Pt5InGe [P4/mmm, no. 123] by WC → average DOS within approximately ±0.2 eV of the Fermi level 0.465 states/eV per atom